Simulation summary

When the Ti2HfCN2(010) surface (No. 44) (t_film = 8.7 Å) is calculated with r2SCAN meta-GGA, the vacuum work function is 2.9 eV. We ran DFT (PBEsol) on the (101) surface plane of copper oxide CuO (No. 131) (t_film = 7.6 Å) and found that its surface energy per unit area is 0.8 J m-2. When ordered Mg0.25Cd0.5Zn0.25Te0.25S0.75 (No. 1) is calculated with DFT-LDA, the computed band gap E_g is 1.2 eV. When Pb2SSe (R-3m) is calculated with DFT (PBEsol), the lattice parameter a is 4.240 angstrom, the c is 20.77 angstrom, the mass density is 8.096 g/cm^3, the mean nearest-neighbor separation is 2.979 angstrom and the separation of the closest pair of atoms is 2.959 angstrom.